At the DFT (r2SCAN) level, InBa3 [P63/mmc] shows a saturation magnetization of 0.053 T and a spin polarization at the Fermi level of -7 %. According to DFT (r2SCAN), TiNbNi14 [P4/mmm] has a saturation magnetization of 0.36 T and a spin polarization at the Fermi level of -84 %. At the r2SCAN+U level, Mg2MnHfO6 [R3] shows a saturation magnetization of 0.34 T. At the DFT (r2SCAN) level, Ti2Co3Sn [P-3m1] shows a saturation magnetization of 0.42 T and a spin polarization at the Fermi level of 100 %. According to r2SCAN+U, ULa3O7 [Cmcm] has a saturation magnetization of 0.065 T. According to DFT (r2SCAN), Pu2BaO6 [P-31m] has a saturation magnetization of 0.43 T. According to DFT (r2SCAN), Ni15MnAs4 [P4/mmm] has a saturation magnetization of 0.56 T and a spin polarization at the Fermi level of -32 %. At the r2SCAN+U level, Fe6Co2Sr7BaO24 [Amm2] shows a saturation magnetization of 0.76 T and a spin polarization at the Fermi level of 54 %. At the DFT (r2SCAN) level, SnTiSe2 [P-6m2] shows a saturation magnetization of 0.086 T and a spin polarization at the Fermi level of 66 %. According to DFT (r2SCAN), Cr32N3 [P2/m] has a saturation magnetization of 0.044 T and a spin polarization at the Fermi level of -27 %. At the DFT (r2SCAN) level, ThNp3S4 [Cmmm] shows a saturation magnetization of 0.26 T and a spin polarization at the Fermi level of 7 %. According to DFT (r2SCAN), Pt3Cr5 [Cmmm] has a saturation magnetization of 0.34 T and a spin polarization at the Fermi level of 13 %. According to DFT (r2SCAN), Zn6Co6Mg [Immm] has a saturation magnetization of 0.60 T and a spin polarization at the Fermi level of -26 %. According to r2SCAN+U, CeAsO3 [P21/m] has a saturation magnetization of 0.17 T. According to DFT (r2SCAN), Fe3YSi2 [P63/mmc] has a saturation magnetization of 0.76 T and a spin polarization at the Fermi level of -4 %. At the r2SCAN+rVV10 level, EuSr2I6 [C2/m] shows a saturation magnetization of 0.20 T. At the DFT (r2SCAN) level, AuRhFe2 [P4/mmm] shows a saturation magnetization of 1.50 T and a spin polarization at the Fermi level of -56 %. According to DFT (r2SCAN), MgCuP4O12 [C2/c] has a saturation magnetization of 0.056 T. At the DFT (r2SCAN) level, Ba2PtGaO6 [R-3m] shows a saturation magnetization of 0.086 T and a spin polarization at the Fermi level of -99 %. According to DFT (r2SCAN), Zn6TiSc2 [P6/mmm] has a saturation magnetization of 0.095 T and a spin polarization at the Fermi level of 7 %. According to r2SCAN+U, RuMnCaSrO6 [P21] has a saturation magnetization of 0.10 T and a spin polarization at the Fermi level of 100 %. At the DFT (r2SCAN) level, Mg3ZrCo8 [P3m1] shows a saturation magnetization of 0.87 T and a spin polarization at the Fermi level of -55 %. According to r2SCAN+rVV10, C28H32MnN10O8 [P-1] has a saturation magnetization of 0.079 T. At the DFT (r2SCAN) level, LaCeO2Se [P3m1] shows a saturation magnetization of 0.11 T.